DFT results

We ran r2SCAN+rVV10 on Ac6CrSi2S14 (space group P1, triclinic) and found that its E_f is -2.02 eV per atom.
We ran r2SCAN+rVV10 on Ba2As3 (space group P21/c) and found that its E_f is -1.14 eV per atom.